{"formula": "Mg2Au3Ag4", "sg": "C2/m", "xc": "WC", "remark": "doubtful: it includes the strain energy of another functional's geometry", "ΔEf [eV per atom]": -0.30}
{"formula": "V3Cr3Ge2", "sg": "Pmm2, No. 25", "xc": "r²SCAN", "ΔEf [eV per atom]": -0.20}
{"formula": "KHf2PbO6", "sg": "C2/c, No. 15", "xc": "r²SCAN", "remark": "doubtful", "ΔEf [eV per atom]": -2.74}
{"formula": "ScHfP", "sg": "P4/nmm, No. 129", "xc": "PBEsol", "ΔEf [eV per atom]": -1.02}
{"formula": "Ga3PAs2", "sg": "P-3m1, No. 164", "xc": "PBEsol", "ΔEf [eV per atom]": -0.06}
{"formula": "BaAg2SnTeS2Se", "sg": "P1, No. 1", "xc": "HSE06", "remark": "doubtful: it includes the strain energy of another functional's geometry", "ΔEf [eV per atom]": -0.79}
{"formula": "Nb4CrMoB4", "sg": "P4/m", "xc": "PET-OMat-S (machine-learned potential)", "ΔEf [eV per atom]": -0.62}
{"formula": "Ti2CoNiGe2", "sg": "Pmc2_1, No. 26", "xc": "r²SCAN+rVV10", "ΔEf [eV per atom]": -0.65}
{"formula": "NaBSe2", "sg": "I-42d", "xc": "RPA@r²SCAN", "remark": "doubtful: it includes the strain energy of another functional's geometry", "ΔEf [eV per atom]": -0.66}
{"formula": "ordered Hf0.75Zr0.25S2", "sg": "R-3m, No. 166", "xc": "r²SCAN+D3(BJ)", "ΔEf [eV per atom]": -1.88}
{"formula": "RhNi6Cu5", "sg": "Immm, No. 71", "xc": "TM", "remark": "doubtful: it includes the strain energy of another functional's geometry", "ΔEf [eV per atom]": 0.05}
{"formula": "SrIn", "sg": "R-3m", "case": "started as R-3m", "xc": "r²SCAN+D3(BJ)-ATM", "ΔEf [eV per atom]": -0.44}
{"formula": "TaWCo6", "sg": "I4mm, No. 107", "xc": "LDA", "remark": "doubtful: it includes the strain energy of another functional's geometry", "ΔEf [eV per atom]": -0.22}
{"formula": "AgAu3Al4O8", "sg": "R-3m, No. 166", "xc": "r²SCAN", "ΔEf [eV per atom]": -2.12}
{"formula": "Ni2In3Bi", "sg": "Fmm2, No. 42", "xc": "PBEsol", "ΔEf [eV per atom]": -0.10}
{"formula": "LaCu3P2", "sg": "P-3m1", "xc": "PET-OMat-S (machine-learned potential)", "ΔEf [eV per atom]": -0.59}
{"formula": "Ni8AuPdSn2", "sg": "P3m1, No. 156", "xc": "MACE-MPA-0 (machine-learned potential)", "ΔEf [eV per atom]": -0.04}
{"formula": "Sr2HgPAs", "sg": "Cmc21", "xc": "PBEsol+D3", "remark": "doubtful: it includes the strain energy of another functional's geometry", "ΔEf [eV per atom]": -0.92}
{"formula": "BaNi4O7", "sg": "P6_3/m, No. 176", "xc": "r²SCAN", "ΔEf [eV per atom]": -1.39}
{"formula": "RbSeO2F", "sg": "P2_1/m, No. 11", "xc": "LDA", "remark": "doubtful: it includes the strain energy of another functional's geometry", "ΔEf [eV per atom]": -1.57}
{"formula": "SnGe3Se2Te2", "sg": "R3m, No. 160", "xc": "N12", "remark": "doubtful: it includes the strain energy of another functional's geometry", "ΔEf [eV per atom]": -0.17}
{"formula": "Sn2Cd6Se6TeS", "sg": "Imm2, No. 44", "xc": "PET-OMat-S (machine-learned potential)", "ΔEf [eV per atom]": -0.43}
{"formula": "Cs6RbKAg4P4", "sg": "Cm, No. 8", "xc": "PBEsol", "ΔEf [eV per atom]": -0.32}
{"formula": "Ni3CuAl6", "sg": "P3m1, No. 156", "xc": "PBEsol", "ΔEf [eV per atom]": -0.54}